First-principles data

Zr-Co-In compound ZrCoIn [No. 189] by r2SCAN => ε′(633 nm) 9.5, imaginary part of the dielectric constant at a wavelength of 633 nm 27
sodium calcium tantalum oxide Na2Ca2Ta3O10 [No. 139] by r2SCAN => ε′(633 nm) 2.2, imaginary part of the dielectric constant at a wavelength of 633 nm 0.21
Sc-Pd-Ga compound ScPd2Ga [No. 194] by r2SCAN => ε′(633 nm) -1.0, imaginary part of the dielectric constant at a wavelength of 633 nm 7.8
Sr-La-Rh compound SrLaRh4 [No. 216] by r2SCAN => ε′(633 nm) -13, imaginary part of the dielectric constant at a wavelength of 633 nm 18
Tl2Cs3Br5Cl2 [No. 139] by r2SCAN+rVV10 => ε′(633 nm) 3.1, imaginary part of the dielectric constant at a wavelength of 633 nm 0.36
lanthanum yttrium antimonide LaYSb2 [No. 166] by r2SCAN+rVV10 => ε′(633 nm) 9.1, imaginary part of the dielectric constant at a wavelength of 633 nm 10
Li-Rh-Tl-In compound Li4Rh2TlIn [No. 115] by r2SCAN => ε′(633 nm) -10, imaginary part of the dielectric constant at a wavelength of 633 nm 12
Y-Sc-Mg compound Y2ScMg [No. 44] by r2SCAN => ε′(633 nm) -4.8, imaginary part of the dielectric constant at a wavelength of 633 nm 21